Formula; System; Method; Remark; Direct multiphonon hole capture cross-section at 300 K, charge state +1 [cm²]
Si; pair made of a substitutional Sn atom and a Si self-interstitial, net spin 0 μB at charge +2 and 1 μB at charge +1; r²SCAN + one-dimensional multiphonon theory with HSE06 coupling; "one charge is never the lowest (negative U); such values missed their lab check badly, and real capture can be far faster"; 6.9e-18